DFT results

formula, space group, case, functional, "V_cryst (AIMD, 940 K) [Å3/atom]"
cubic Hf3Au4In5, "P-43m, No. 215", "temperature: 940, phases: both", r2SCAN meta-GGA, 23.40